| compound | method | remark | result |
|---|---|---|---|
| an adatom of S on free-standing monolayer 1T-PtSe2 | HSE06 | - | most stable charge state for EF at midgap 0.00 e; sole stable charge state 0.00 e |
| C on S's site in free-standing monolayer MoS2 (2H) under 2% biaxial compression | r²SCAN+rVV10 | - | most stable charge state for EF at midgap 0.00 e |
| Ru on B's site in free-standing monolayer h-BN | dielectric-dependent range-separated hybrid r²SCAN | - | most stable charge state for EF at midgap 0.00 e; upper limit of the stable charge-state range 1 e; q_min (stable charge states) -1 e |
| Si_S in free-standing monolayer GaS | HSE06 | - | most stable charge state for EF at midgap 0.00 e; upper limit of the stable charge-state range 1 e; q_min (stable charge states) -1 e |
| intralayer Re interstitial in free-standing monolayer 2H-WSe₂ | rev-vdW-DF2 | its charges may be different centres | most stable charge state for EF at midgap 0.00 e |